- (101)-oriented alpha-cristobalite SiO$_2$ with a silanol number of 4.9 OH/nm2 (all single silanols), reaction O-SiH2I* + OH → O-SiHI* + H2O (hydrogen abstraction by a radical; following O-H* + SiH2I2 → O-SiH2I* + HI; the grafted Si is bonded to one O of the surface), lateral cell size 1.63 nm²: r²SCAN+rVV10 (remark: the saddle may be that of another motion; charges from the smooth valence density) Bader charge of the reacting Si atom at the transition state 2.68 e, Bader charge of the reacting H atom at the transition state -0.62 e, Bader charge of the reacting O atom at the transition state -0.63 e
- TiC (Fm-3m), He trapped at a vacancy of C: PBEsol on rescaled r²SCAN geometries (remark: not checked against measurements) log10 of the vacancies per host atom needed to trap half of the He (100 °C) -35.0, log10 of the vacancies per host atom needed to trap half of the He (400 °C) -19.1, log10 of the vacancies per host atom needed to trap half of the He (800 °C) -11.7
- Ta4N5 (I4/m), Mn migration by the interstitial mechanism: PBEsol on r²SCAN geometries magnetic moment of Mn (in the lowest state) 3.43 μB
- α-Al2O3 (R-3c), La on Al's site next to a vacancy of O, charge +1, spin 1/2, about C1 symmetry, nucleus: Al with 5 O at 1.78 to 2.00 Å, 2.94 Å from the atom with the most spin: DFT-HSE06 (remark: the isotropic part lacks core polarization) principal ²⁷Al hyperfine value (smallest in size) 73.0 MHz, principal ²⁷Al hyperfine value (middle in size) 73.2 MHz, principal ²⁷Al hyperfine value (largest in size) 105 MHz
- non-crystalline In–Ga–Zn oxide with [In]:[Ga]:[Zn] = 10:1:1, O atom (bonded to 3 In; 2.96 Å from the defect) at interstitial H (charge +1; as a hydroxyl; nearest metals In at 2.7 Å, In at 2.7 Å, In at 2.7 Å, In at 3.2 Å and In at 3.2 Å): LAK on r²SCAN geometries (remark: such values missed their lab check; a learned potential made the glass; the structure isn't a minimum in HSE06) quadrupole coupling C_Q of ¹⁷O -1.69 MHz
- wet-chemical Si-Ge bond oxidation in SiGe (Si(GeH$_3$)$_3$-GeH$_3$ cluster) by aqueous H$_2$O$_2$ containing NH$_3$, nonconcerted oxidation, 3 additional explicit H₂O, 1 M preformed etchant complex: r²SCAN-D4/SMD//B3LYP-D4 (remark: this method missed its lab check; the change with temperature is unreliable; ωB97M-V's barriers for Ge and SiGe are far above those from measured etch rates) log10 of the Eyring rate per bond in s⁻¹ (80 °C, 1 mol/L of preassociated etchant) 2.1
- defect-free fcc Cu, tensile test along the (513) normal at 0 K with fixed in-plane lattice parameters and no shear, slip prevented by using the smallest cell, tension taken as positive: DFT-r2SCAN normal stress (at 0% strain) 0.0 GPa, normal stress (at 3% strain) 6.1 GPa, normal stress (at 6% strain) 11.0 GPa, normal stress (at 9% strain) 14.9 GPa, normal stress (at 12% strain) 17.7 GPa, normal stress (at 15% strain) 19.4 GPa
- Cu(P(CH3)3)Cp adsorbed on Al-terminated θ-CuAl2(001) precovered with 6.0 C2H5 per nm², lateral cell area: 1.83 nm²: rev-vdW-DF2 (remark: this method missed its lab check on clean surfaces; the search may have missed a lower arrangement of the layer) formation energy (against Cu(P(CH3)3)Cp(g)) -0.58 eV
- In$_2$SSe (GaSe structure) bilayer, layers ordered S-In-In-Se then Se-In-In-S going up, under AbbA BccB → AbbA CaaC sliding, stacking listed bottom to top, anions in uppercase: DFT (LDA) (remark: not checked against measurements) energy of a shear domain wall (Frenkel-Kontorova model) 0.663 eV/nm, energy of a tensile domain wall (Frenkel-Kontorova model) 1.112 eV/nm, width of a tensile domain wall (Frenkel-Kontorova model) 5.82 nm
- LaAlO$_3$ with an amorphous structure, one He atom, at one cell's lowest site, centred 2.56 Å from the nearest atom of the undisturbed glass, closest contacts He to O 2.62 Å and He to O 2.63 Å: r²SCAN on r²SCAN+rVV10 geometries (remark: not checked against measurements; a learned potential made the glass) solution energy (from the free gas, negative if bound) 0.17 eV
- OH⁻-induced Ge-H bond rupture in the Ge(GeH$_3$)$_3$-H germanium cluster, with N(CH$_3$)$_4$⁺, in water, 3 additional explicit water molecules, 1 M preassociated etchant, direct pathway without adduct formation: ωB97M-V/C-PCM//B3LYP-D4 (remark: this method missed its lab check; ωB97M-V's barriers for Ge and SiGe are far above those from measured etch rates) Gibbs energy barrier at 25 °C (largest rise from the reactants or any minimum reached first) 120.5 kJ/mol, log10 of the Eyring rate per bond in s⁻¹ (25 °C, 1 mol/L of preassociated etchant) -8.3
- V_O–S complex near the a-Al$_2$O$_3$/a-InGaZnO$_4$ interface, 0.4 Å from interface 2 on the amorphous Al$_2$O$_3$ side: DFT-HSE06 (remark: one site in one model; includes a wider rearrangement of the stack; a lower state of another sort isn't counted; an unsure charge correction; a lower structure may be missing; not checked against measurements) binding energy (positive if bound) relative to a free S atom (Fermi level at the CBM of amorphous InGaZnO4) 2.65 eV
- hexagonal gallium nitride, beryllium replacing gallium paired with phosphorus replacing nitrogen, charge +1, atom: N with 1 Be at 1.73 Å, 1 P at 1.89 Å and 2 Ga at 2.04 to 2.05 Å, 1.7 Å from the defect: DFT-r2SCAN Bader charge of N (ground state) -1.73 e, change in the Bader charge of N (from the perfect crystal) -0.12 e
- H interstitial near the amorphous Al$_2$O$_3$/bixbyite In$_2$O$_3$(001) interface, depth 1.3 Å in bixbyite In$_2$O$_3$ (from interface 2), 1 O neighbours at q = +1, 1 In neighbours at q = -1: TASK (remark: one site in one model; one charge is only metastable; its depth differs with its charge; the same calculation in HSE06 missed its lab check) transition level above valence band of bixbyite In2O3 (+1/-1) 3.40 eV
- 4H-silicon carbide, beryllium replacing silicon paired with vanadium replacing silicon, 4H polytype, charge -1, on the Si site with 4 C at 1.88 to 1.89 Å and the Si site with 4 C at 1.89 to 1.90 Å, atom: V with 4 C at 1.83 to 1.99 Å, part of the defect: r²SCAN ΔSCF (remark: such values missed their lab check, which had only other elements) core-level V 2p binding-energy shift (relative to vanadium (V, which isn't a vacancy) on Si's site at charge +1) -1.02 eV, initial-state part of the V 2p shift (relative to vanadium (V, which isn't a vacancy) on Si's site at charge +1) -1.04 eV, final-state (screening) part of the V 2p shift (relative to vanadium (V, which isn't a vacancy) on Si's site at charge +1) 0.02 eV
- amorphous oxide of Ga and Zn in the atomic ratio 1:2, Ga atom (bonded to 4 O; 3.11 Å from the defect) at an O vacancy holding one H (charge -1; as H on metal; the missing O was bonded to 4 Zn; nearest metals Zn at 1.8 Å, Zn at 1.8 Å, Zn at 2.0 Å, Zn at 2.2 Å and Ga at 3.1 Å): LAK on r²SCAN geometries (remark: such values missed their lab check; a learned potential made the glass; it may ionize in a larger cell; metals trap two of the electrons, and in HSE06 such forms are almost never as stable as charge +1) quadrupole coupling C_Q of ⁷¹Ga 10.9 MHz
- W_Hf near the a-HfO$_2$/monolayer WS$_2$ interface, 7-coordinated site (all O) in amorphous HfO$_2$, 2.2 Å away from interface 1: HSE06+D3(BJ) (remark: one site in one model; one charge is only metastable; the defect moves or rebonds away from this site; not converged with the cell's size; its depth differs with its charge; this method missed its lab check; includes rebonding) mass-weighted displacement ΔQ between the charge states (+1/0) 25.4 amu^½ Å
- AlN (P63mc), (10-14) surface, wurtzite structure, 18.1 Å slab, relaxed in the 1×1 cell, cut between atomic planes 0.38 Å apart, with Al outermost on both sides, on one of the slab's two faces, for the Al atom 0.33 Å below the outermost atom: DFT-r2SCAN (remark: the clean faces are a reconstruction, which may need heat to form; may depend on the slab's thickness) outward displacement from the bulk site -0.21 Å, lateral displacement from the bulk site 0.37 Å, Bader charge 2.34 e, shortest Al-N distance 1.789 Å, atomic magnetic moment 0.01 μB
- gaseous Ga(iPr)3, name: triisopropylgallium: G0W0@ωB97X-D3(BJ)//ωB97X-D3(BJ) binding energy of occupied level 1 (counted from the highest, with levels of like energy grouped) 8.6 eV
- Ru atom inserted into amorphous Ti$_{37}$Al$_{27}$C$_{36}$, optimized from starting points in the largest free-volume pockets, avg. over sites: PBEsol on r²SCAN geometries (remark: the same calculation in r2SCAN missed its lab check; a learned potential made the glass; the glass settled further at some sites; single hops understate the barrier to diffusion) solution energy at the easiest hop's saddle (against bulk Ru) 0.21 eV
- gas-phase dissociative electron attachment e⁻ + Nb(SiMe3)F4 → NbF4 + SiMe3⁻: B2GP-PLYP-D3(BJ)//ωB97X-D3(BJ) (remark: not checked against measurements) thermochemical threshold energy at 0 K 1.34 eV
- the gas-phase protolysis Rh(Me-amd)(CO)2 + HI → RhI(CO)2 + HMe-amd, HMe-amd: N,N'-dimethylacetamidine, Me-amd: N,N'-dimethylacetamidinate: collision-limit rate theory on ωB97M-V//ωB97X-D3(BJ) (remark: this method missed its lab check on rates; no saddle was found, and the real rate may be far lower; the pair may be trapped as a complex) log10 of an upper bound on the reaction probability per collision (100 °C, high-pressure limit) -0.1
- vapor-phase ligand metathesis of RuH$_2$(O)F$_2$ with SiH$_4$ giving RuH$_3$(O)F and SiH$_3$F: ωB97X-D3(BJ) (remark: a species has a lower, rearranged form) activation entropy at 298 K and 1 bar (from separated reactants, singlet path) -146.1 J/(mol K), zero-point contribution to the activation enthalpy (from separated reactants, singlet path) 8.8 kJ/mol
- polar orthorhombic (Pca21) HfO2 with In on 6.25% of the cation sites and compensating vacancies on 1.56% of the O sites, (001) film at -2% biaxial strain, one quasi-random Hf30In2O63 cell, uniform polarization reversal through the tetragonal structure: r²SCAN+rVV10 mean travel of the anions relative to the cations 0.566 Å, effective charge of an anion over its travel -2.02 e
- bare θ-TaN(0001), ending in Ta, Cl atom (in Cl2Hf; bonded to Hf, and to Ta of the surface; one of 2 alike) of reacted HfCl4 (split into Cl2Hf (on Ta) and 2 × Cl (on Ta)), surface concentration Γ = 1.12 nm⁻²: r²SCAN ΔSCF on r²SCAN+rVV10 geometries (remark: its lab check passed, but had no case like this; the surface is metastable, as it has a lower form; other products may be lower) core-level Cl 2p3/2 binding energy (from the Fermi level, calibrated to one measured line) 199.07 eV
- adsorbate-free Co (0001) facet, Si atom (in C5H16NSi2; bonded to N and 2 C, and to Co of the surface) of reacted SiMe3(NHSiMe3) (split into C5H16NSi2 (on Co) and CH3 (on Co)), surface concentration Γ = 0.68 nm⁻²: RPBE ΔSCF on r²SCAN+rVV10 geometries (remark: its lab check passed, but had no case like this; other products may be lower) core-level Si 2p3/2 binding energy (from the Fermi level, calibrated to one measured line) 99.91 eV
- beryllium and hafnium co-doped GaN, hexagonal BN-like polymorph with planarity enforced, 16.7% and 16.7% of cation sites respectively, cell and ions relaxed to zero stress, single Ga$_{32}$Be$_8$Hf$_8$N$_{48}$ SQS cell: DFT-r2SCAN (remark: not checked against measurements) energy relative to the wurtzite phase 297.9 meV per formula unit
- TS of the protolysis Si(CH$_3$)$_3$(NH$_2$)(g) + NH$_3$(g) → Si(CH$_3$)$_2$(NH$_2$)$_2$(g) + CH$_4$(g), on the singlet surface: ωB97X-D3(BJ) Si-C distance (breaking bond) 2.44 Å, Si-C Mayer bond order (breaking bond) 0.54, H-N distance (breaking bond) 1.14 Å, H-N Mayer bond order (breaking bond) 0.62, Si-N distance (forming bond) 1.89 Å, Si-N Mayer bond order (forming bond) 0.68
- one F atom on free-standing pristine monolayer 1H-WSe2, where it lands: r²SCAN+rVV10 distance from the sheet's mid-plane 3.42 Å, Bader charge of F -0.59 e, magnetic moment in the PAW sphere of F 0.27 μB, shortest distance from the guest F to the sheet's Se 2.03 Å, largest displacement of an atom of the sheet 0.03 Å, net spin moment 1 μB
- interstitial H in amorphous In-Ge oxide (In:Ge = 5:1), mean over sites: DD-PBE0 (remark: a learned potential made the glass; not checked against measurements; in r2SCAN it would probably ionise first at some sites) lowest single-hop barrier (charge -1, H moves among the metals) 0.80 eV
- non-crystalline In–Ga–Zn oxide with [In]:[Ga]:[Zn] = 1:4:1, O atom (bonded to 3 Ga at 1.85 to 2.09 Å) (the lower in coupling of 2 such), defect-free, melt-quenched sample 8: DFT-r2SCAN (remark: such values missed their lab check; a learned potential made the glass) quadrupole coupling C_Q of ¹⁷O 3.89 MHz, field-gradient asymmetry η 0.63
- an O vacancy with added F near the interface of amorphous Al2O3 on β-Ga2O3(-201), 1.0 Å into the amorphous Al2O3 from interface 2: HISS (remark: one site in one model; shallow levels aren't counted) stable charge across the gap of β-Ga2O3 1 e